* bare Si(001)-2×1, reaction SiH3Cl(g) → SiH2Cl* + H* (dissociative adsorption) at facing atoms of two dimer rows (bare Si and bare Si), A_cell = 2.36 nm²: HSE06-D3(BJ)//r2SCAN+rVV10 (remark: its electronic state is in doubt; its k-points omit Γ, so the gap may be too wide) theoretical post-reaction bandgap of the thin slab with surface states included and the products still adsorbed 0.60 eV